Computed values

According to r2SCAN, pyrochlore La₂Hf₂O₇ (space group Fd-3m) has an elongation of the equilibrium crystal shape of 1, an equilibrium morphology flatness of 1, a percentage area of the main crystallographic form in the equilibrium habit of 100 %, an average surface energy of the equilibrium crystal shape of 1.33 J/m², a ΔE_f (5 nm particle) of -3.695 eV per atom and a Wulff crystal sphericity of 0.927.
At the r2SCAN level, Ba₂VS₄ (space group P2₁/m) shows an elongation of the equilibrium crystal shape of 1.1, an equilibrium morphology flatness of 1.04, a percentage area of the main crystallographic form in the equilibrium habit of 35 %, an average surface energy of the equilibrium crystal shape of 0.326 J/m², a ΔE_f (5 nm particle) of -1.816 eV per atom and a Wulff crystal sphericity of 0.87.
At the r2SCAN level, MnGa4 (space group Im-3m) (remark: with most of the surface rearranged) shows an elongation of the equilibrium crystal shape of 1, an equilibrium morphology flatness of 1, an average surface energy of the equilibrium crystal shape of 1.157 J/m² and a ΔE_f (5 nm particle) of 0.017 eV per atom.
At the r2SCAN level, Y5Co2Te2 (space group Cmcm) shows an elongation of the equilibrium crystal shape of 1.31, an equilibrium morphology flatness of 1.32, a percentage area of the main crystallographic form in the equilibrium habit of 39 %, an average surface energy of the equilibrium crystal shape of 0.757 J/m², a ΔE_f (5 nm particle) of -0.613 eV per atom and a Wulff crystal sphericity of 0.86.
According to r2SCAN, YTaC₂ (space group R-3m) has an elongation of the equilibrium crystal shape of 1.04, an equilibrium morphology flatness of 1, a percentage area of the main crystallographic form in the equilibrium habit of 100 %, an average surface energy of the equilibrium crystal shape of 1.31 J/m², a ΔE_f (5 nm particle) of -0.471 eV per atom and a Wulff crystal sphericity of 0.81.
According to r2SCAN, SrCu₄As₂ (space group R-3m) has an elongation of the equilibrium crystal shape of 1.09, an equilibrium morphology flatness of 1, a percentage area of the main crystallographic form in the equilibrium habit of 28 %, an average surface energy of the equilibrium crystal shape of 0.805 J/m², a ΔE_f (5 nm particle) of -0.301 eV per atom and a Wulff crystal sphericity of 0.96.
At the r2SCAN level, Zr₄BN₃ (space group Pm-3m) shows an elongation of the equilibrium crystal shape of 1, an equilibrium morphology flatness of 1, a percentage area of the main crystallographic form in the equilibrium habit of 100 %, an average surface energy of the equilibrium crystal shape of 1.56 J/m², a ΔE_f (5 nm particle) of -1.482 eV per atom and a Wulff crystal sphericity of 0.81.
According to r²SCAN+rVV10, InMo₆Se₄S₄ (space group P1) has an elongation of the equilibrium crystal shape of 1.02, an equilibrium morphology flatness of 1.06, a percentage area of the main crystallographic form in the equilibrium habit of 21 %, an average surface energy of the equilibrium crystal shape of 0.63 J/m², a ΔE_f (5 nm particle) of -0.591 eV per atom and a Wulff crystal sphericity of 0.90.
According to r²SCAN+rVV10, NdGaSi₂O₇ (space group P2₁/c) has an elongation of the equilibrium crystal shape of 1.258, an equilibrium morphology flatness of 1.19, a percentage area of the main crystallographic form in the equilibrium habit of 18 %, an average surface energy of the equilibrium crystal shape of 1.47 J/m², a ΔE_f (5 nm particle) of -2.942 eV per atom and a Wulff crystal sphericity of 0.92.
According to r2SCAN, YCoGe (space group Pnma) has an elongation of the equilibrium crystal shape of 1.27, an equilibrium morphology flatness of 1.063, an average surface energy of the equilibrium crystal shape of 1.31 J/m², a ΔE_f (5 nm particle) of -0.441 eV per atom and a Wulff crystal sphericity of 0.92.
According to r²SCAN+rVV10, Hg₃In (space group C222) (remark: with most of the surface rearranged) has an elongation of the equilibrium crystal shape of 1.09, an equilibrium morphology flatness of 1.04, a percentage area of the main crystallographic form in the equilibrium habit of 33 %, an average surface energy of the equilibrium crystal shape of 0.46 J/m², a ΔE_f (5 nm particle) of 0.092 eV per atom and a Wulff crystal sphericity of 0.94.
According to r²SCAN+rVV10, Cs₂AsCl₅ (space group I4mm) has an elongation of the equilibrium crystal shape of 1 and an equilibrium morphology flatness of 1.15.